Calculated properties

compound, symmetry, theory, remark, me* [m₀]
Mg2BeTe3, Cc, r2SCAN, -, 0.37
Ag2SiS2Te, Imm2, LDA, -, 0.12
Zn6S2Se3Te, P3m1, PBEsol, doubtful: the gap is so narrow that the bands may be inverted, 0.11
Na2HOCl, P21/m, mTASK, -, 0.52
Te4Sb3AsI4, Cm, HSE06+D3(BJ), -, 0.25
InAl3As2Sb2, R3m, mTASK, -, 0.14
GaAlSe3, R3c, PBEsol, doubtful: the gap is so narrow that the bands may be inverted, 0.05
BeAg2SnSe4, I-4, r2SCAN, -, 0.12
CsNaMg2SbAs, Imm2, PBEsol, -, 0.14
Mg2CdZnS4, P-4m2, r2SCAN, -, 0.24
Li4IrO4, C2/m, HSE06, not the ground state; doubtful, 2.06
K2LiAs, R3m, LDA, -, 0.14
LiAgAl2Te4, I-4, HSEsol, -, 0.25
YMoN3, Cmcm, r2SCAN, -, 0.86
Mg2HgZn3Te6, P3m1, PBEsol, -, 0.07
Na2BiIO6, Fm-3m, TASK, -, 0.30